DFT results

According to r²SCAN, O2Si (P3121) (low-quartz structure, compression ∥ [2-1-10], zero lateral and shear stresses) has a distance between the Si-O neighbours that the load stretches most (at 0% compressive strain) of 1.617 Å, a distance between the Si-O neighbours that the load stretches most (at 0.8% compressive strain) of 1.617 Å, a distance between the Si-O neighbours that the load stretches most (at 2% compressive strain) of 1.617 Å, a distance between the Si-O neighbours that the load stretches most (at 4% compressive strain) of 1.618 Å, a distance between the Si-O neighbours that the load stretches most (at 6% compressive strain) of 1.619 Å and a distance between the Si-O neighbours that the load stretches most (at 8% compressive strain) of 1.621 Å.